crystal  symmetry  method  remark  mixing energy relative to CuAlO2 and AgAlO2 in the R-3m structure [meV per atom]
Al3AgCu2O6  C2/m, No. 12  MS-PBEl  doubtful: it includes the strain energy of another functional's geometry  11.63